First-principles data

crystal	space group	system	theory	result
TaWCu$_{2}$Rh$_{2}$	Imm2	-	r²SCAN+SOC	cell volume per atom 14.0 Å^3/atom
Li$_{2}$CuSbS$_{4}$	Pc	(001) biaxial strain, ε$_{∥}$ = +2%, ε$_{⊥}$ = 0	DFT-HSE06	strong-absorption onset (α = 10 μm⁻¹) 2.410 eV; reflectivity R(λ = 589 nm) 23.07 %; 589 nm refractive index 2.848; optical constant k at λ = 589 nm 0.027; 193 nm refractive index 2.608; optical constant k at λ = 193 nm 0.660